First-principles data

Formula; System; Method; Remark; Molecular adsorption energy, E(surface + molecule) − E(surface) − E(molecule) [eV]
OH-terminated amorphous HfO2 (6.7 OH nm⁻²); "(cyclopentadienyl)tris(dimethylamido)hafnium adsorbed on a full inhibitor layer of pivalic acid (bound by tBuCOOH + OH* → C5H9O2* + H2O; 3.3 per nm²), less one molecule per cell,, 1.19 nm² supercell"; r2SCAN+rVV10; "not checked against measurements; one patch of a glass that a learned potential made"; -1.08
Ru(0001) (clean surface); "trimethylaluminium adsorbed on a full inhibitor layer of butanethiol (bound by BuSH → C4H9S* + ½ H2; 5.7 per nm²), less one molecule per cell,, 1.57 nm² supercell"; r2SCAN+rVV10; not checked against measurements; -0.42
methylated amorphous SiO2 (a model of SiOCH), with 2.8 Si-CH3 and 1.4 OH per nm²; butylphosphonic acid adsorbed, 1.45 nm² cell; rev-vdW-DF2//r2SCAN+rVV10; "not checked against measurements; one patch of a glass that a learned potential made; the slab may have a lower form"; -1.19
Cu(111) (clean surface); "HfCl4 adsorbed on a full inhibitor layer of butyl(dimethylamino)dimethylsilane (bound by SiMe2(nBu)(NMe2) → SiC8H20N* + ½ H2; 1.3 per nm²), less one molecule per cell,, 1.48 nm² supercell"; optB88-vdW//r2SCAN+rVV10; not checked against measurements; -1.18
W(110) (clean surface); "MoF6 adsorbed on a full inhibitor layer of acetic acid (bound by AcOH → C2H3O2* + ½ H2; 7.4 per nm²), less one molecule per cell,, 1.48 nm² supercell"; r2SCAN+rVV10; "not checked against measurements; the adsorbed precursor is ionized, so this holds only at about one per cell"; -1.99
β-Si3N4(0001) with 6.0 OH and 6.0 NH per nm², carrying the product of Mo(CO)6 → Mo(CO)5* + CO; H2 adsorbed, 1.50 nm² supercell; r2SCAN+rVV10; "not checked against measurements; the slab has a lower form"; -0.09
Mo(110) (clean surface); "tetrakis(dimethylamido)molybdenum adsorbed on a full inhibitor layer of acetylacetone (enol) (bound by Hacac → C5H7O2* + ½ H2; 3.3 per nm²), 1.54 nm² supercell"; rev-vdW-DF2//r2SCAN+rVV10; not checked against measurements; -0.62
bare TiN(100); "bis(ethylbenzene)molybdenum adsorbed on a full inhibitor layer of acetic acid (bound by AcOH → C2H3O2* + ½ H2; 5.6 per nm²), less one molecule per cell,, 1.78 nm² cell"; rev-vdW-DF2//r2SCAN+rVV10; not checked against measurements; -0.84
hydroxylated monoclinic ZrO2(-111), with 4.5 bridging OH per nm², carrying the product of O-H* + RuO4 → O-RuO3(OH)*; H2 adsorbed, 1.33 nm² supercell; HSE06-D3(BJ)//r2SCAN+rVV10; not checked against measurements; -0.11
amorphous Al2O3 with no terminating surface groups; RuO4 adsorbed, 1.11 nm² supercell; rev-vdW-DF2//r2SCAN+rVV10; "this method missed its lab check on desorption; one patch of a glass that a learned potential made"; -1.32
OH-terminated amorphous TiO2 (4.1 OH nm⁻²); "MoCl5 adsorbed on a full inhibitor layer of butylphosphonic acid (bound by BuPO3H2 + OH* → PC4H10O3* + H2O; 3.4 per nm²), less one molecule per cell,, 1.46 nm² supercell"; optB88-vdW//r2SCAN+rVV10; "not checked against measurements; one patch of a glass that a learned potential made; the reference layer relaxed to a lower form"; -1.29
a-MoO3 with 4.1 OH/nm² (Mo native oxide model); "H2 adsorbed on a full inhibitor layer of (dimethylamino)trimethylsilane (bound by SiMe3(NMe2) + H* → SiC3H9* + C2H7N; 2.7 per nm²), 1.46 nm² supercell"; HSE06-D3(BJ)//r2SCAN+rVV10; "r2SCAN+rVV10 missed its lab check on layers' densities and losses; one patch of a glass that a learned potential made"; 0.00